First-principles data

crystal, system, theory, remark, Zn 1s BE shift (initial state only) vs. mean Zn BE of the defect-free film [eV], initial-state chemical shift of the Zn 1s XPS binding energy from the same atom's defect-free value [eV]
amorphous Ga-Zn oxide (Ga:Zn = 1:5), "Zn atom (bonded to 4 O; to 5 O without the defect; 2.38 Å from the defect) at an O vacancy holding one H (charge -1; as H on metal; the missing O was bonded to 5 Zn; nearest metals Zn at 2.0 Å, Zn at 2.0 Å, Zn at 2.2 Å, Zn at 2.4 Å and Zn at 2.5 Å)", r2SCAN meta-GGA, "not checked against measurements; a learned potential made the glass; it may ionize in a larger cell; metals trap two of the electrons, and in HSE06 such forms are almost never as stable as charge +1; without the cell's charged background, about 0.2 eV higher per unit of positive charge; with the core hole its sign may differ", 0.18, 0.45